Simulation summary

MgBaGeTe4 (space group No. 82); r²SCAN+rVV10; net magnetization: 0.00 μB per atom
CdSn2 (space group R-3m); r²SCAN+rVV10; volumetric mass density: 4.99 g/cc; ΔE vs. competing phases: 243 meV/atom; cohesion energy: 2.51 eV/atom; N(EF): 0.14 per eV per atom
VRhS3 (space group No. 160); r²SCAN+rVV10; average volume per atom: 17.1 A^3/atom
Si5C2F12 (space group No. 215); rev-vdW-DF2; net magnetization: 0.00 μB per atom